First-principles data

compound & space group & system & functional & result \\
\hline
As2S3 & - & sheet & r2SCAN meta-GGA & ionization potential (IP) 5.84 eV \\
Li$_{2}$BaGa$_{2}$ & #139 & - & WC & density of states within about 0.2 eV of the Fermi energy 0.387 states/eV per atom \\